First-principles data

When NH2 adsorbed on Rh(111) precovered with 4.0 NH per nm² (1.01 nm² cell) is calculated with rev-vdW-DF2, the shortest bond from adsorbate N to surface Rh is 2.07 Å and the N-H bond length within the adsorbate is 1.02 Å.